Calculated properties

At the DFT (r2SCAN) level, the (21-31) surface of Lu2Fe3Al [R-3m] shows a surface energy of 1.78 J m⁻². According to r2SCAN+D4, the (012̄) facet of VS₂I₂ [P1̄, no. 2] has a surface energy of 0.18 J m⁻². According to r2SCAN+rVV10, the (001) surface of MnSI [Pmmn] has a surface energy of 0.13 J m⁻². According to r2SCAN+rVV10, the (001) surface of C3H3O3N7 [P-1] has a surface energy of 0.13 J m⁻². According to DFT (r2SCAN), the (110) facet of Al₁₆Ag₁₅NaSe₈S₂₄ [P1, no. 1] has a surface energy of 0.57 J m⁻². At the r2SCAN+rVV10 level, the (011) facet of Rb₂Te₃ [Pnma, no. 62] shows a surface energy of 0.23 J m⁻². According to DFT (r2SCAN), the (010) facet of Mg₂GeSiN₄ [Pmn2₁, no. 31] has a surface energy of 1.54 J m⁻². According to DFT (r2SCAN), the (101) facet of PbLi₂GeS₄ [I4̄2m, no. 121] has a surface energy of 0.34 J m⁻².